Computed values

Fe₄ZrSc (space group F4̄3m), transition: Curie by r2SCAN linear response, Monte Carlo => Curie temperature by linear response 1359 K